First-principles data

Q: What does PBEsol+D3(BJ) give for C$_{16}$H$_{11}$BrO (P2$_{1}$/c)?
A: The theoretical band gap is 1.98 eV.